* monoclinic Fe2Ni8Ge [C2/m, monoclinic]: DFT (r2SCAN) net magnetic moment μ 0.95 μB per atom
* PtTe2 [P-3m1]: vdW-DF-cx net magnetic moment μ 0.00 μB per atom